DFT results

We ran SevenNet-0 (machine-learned potential) on an In6P3Sb2As(010) slab (Cm) (6.5 Å film) and found that its surface energy is 0.34 J/m².
When an Au2Cu(0001) slab (P-3m1) (19.8 Å film) is calculated with EAM (force field), the surface energy is 1.01 J/m².
We ran PBEsol on an InPb(010) slab (C2/m) (13.7 Å film) and found that its surface energy is 0.46 J/m².
We ran MACE-MPA-0 (machine-learned potential) on a NiRu(11-20) slab (R-3m) (6.6 Å film) and found that its surface energy is 2.52 J/m².
We ran PBE on a t-hafnium oxide(100) slab (10.7 Å film) (remark: doubtful: it includes the strain energy of another functional's geometry) and found that its surface energy is 1.00 J/m².
When a NaLiCl2(11-20) slab (R-3m) (7.5 Å film) is calculated with r2SCAN, the surface energy is 0.33 J/m².
We ran PBEsol on the (11-20) surface of TiSiC2 (P3m1) (8.1 Å film) and found that its surface energy is 2.08 J/m².
When a HfZrCN(11-20) slab (R3m) (8.2 Å film) is calculated with vdW-DF (remark: doubtful: it includes the strain energy of another functional's geometry), the surface energy is 3.07 J/m².
When a W2MoTaN4(11-20) slab (P3m1) (5.8 Å film) is calculated with r2SCAN (remark: doubtful: it includes the strain energy of another functional's geometry), the surface energy is 2.58 J/m².
We ran r2SCAN on a Si2CN4(100) slab (Aea2) (13.8 Å film) (remark: doubtful: it includes the strain energy of another functional's geometry) and found that its surface energy is 1.38 J/m².
We ran r2SCAN on the (010) surface of Ta2VC3 (Immm) (10.9 Å film) and found that its surface energy is 1.57 J/m².
We ran PBEsol on a Hg5STe4(100) slab (Imm2) (6.8 Å film) and found that its surface energy is 0.20 J/m².